amorphous phase of InGaZnO4 (3 K/ps quench), O atom (bonded to 1 In and 2 Ga at 1.85 to 2.10 Å), quenched structure 2, no defects; r2SCAN with semicore states (remark: such values missed their lab check; a learned potential made the glass); ¹⁷O quadrupole coupling C_Q (eQV_zz/h): 6.07 MHz